First-principles data

r2SCAN gives the Fe-Pt compound Fe7Pt (No. 139) a transverse speed of sound in a polycrystal of 2.843 km/s and an elastic Debye temperature of 410.5 K.

PBEsol predicts that cadmium tin sulfide (Cd2SnS3) (No. 15) has a transverse speed of sound in a polycrystal of 2.340 km/s and an elastic Debye temperature of 282.6 K.

PBEsol predicts that MgHg4Se2Te3 (I-4m2) has a transverse speed of sound in a polycrystal of 1.349 km/s and an elastic Debye temperature of 142.4 K.

PBEsol gives the Mn-Co-Pd compound MnCo2Pd9 (No. 123) a transverse speed of sound in a polycrystal of 2.593 km/s and an elastic Debye temperature of 359.8 K.